compound & symmetry & system & theory & result \\
\hline
zincite (zinc monoxide) & - & iridium substitutional on zinc (IrZn), charge +1, spin 1, about Cs symmetry, nucleus: Zn with 4 O at 1.95 to 1.96 Å, 3.4 Å from the atom with the most spin, mean of 2 alike & HSE & zinc-67 nuclear quadrupole coupling constant (NQCC) 8.57 MHz; electric field gradient asymmetry parameter 0.08; Voronoi spin population of the atom 0.010 electrons; atomic s spin population ρ$_{s}$ (PAW sphere) 0.002 electrons; p-orbital spin population in the atom's PAW sphere 0.003 electrons; d-orbital spin population in the atom's PAW sphere 0.005 electrons \\
alpha-aluminum(III) oxide & - & zinc substitutional on aluminum complexed with an aluminum vacancy (ZnAl–VAl), charge -2, spin 1, about C1 symmetry, nucleus: Zn with 6 O at 1.93 to 2.20 Å, part of the defect, 3.75 Å from the atom with the most spin & PBEsol on HSE06 geometries & zinc-67 nuclear quadrupole coupling constant (NQCC) 17.3 MHz; Voronoi spin population of the atom 0.062 electrons \\
indium gallium zinc oxide & P2/m, No. 10 & lithium substitutional on zinc complexed with zinc on the gallium site (LiZn–ZnGa), Ga and Zn ordered in rows, charge -1, spin 1/2, about C1 symmetry, nucleus: Zn with 5 O at 1.98 to 2.24 Å, part of the defect, 2.01 Å from the atom with the most spin & DD-PBE0 on HSE06 geometries & zinc-67 nuclear quadrupole coupling constant (NQCC) 8.80 MHz; Voronoi spin population of the atom -0.003 electrons \\